| Formula | System | Theory | Remark | Quadrupole coupling C_Q of ¹⁷O [MHz] |
|---|---|---|---|---|
| low-density amorphous structure of InGaZnO4 at 5.24 grams per cubic centimetre | O atom (bonded to 1 Ga and 2 Zn; to 1 In, 1 Ga and 2 Zn without the defect; 2.40 Å from the defect) at an O vacancy (charge +2; the missing O was bonded to 2 Ga and 1 Zn; nearest metals Ga at 2.2 Å, Zn at 2.3 Å, Ga at 2.6 Å, Zn at 3.0 Å and Ga at 3.3 Å) | HSE06 on r2SCAN geometries | such values missed their lab check; a learned potential made the glass; the structure isn't a minimum in HSE06; includes a lasting rearrangement of the glass | 5.73 |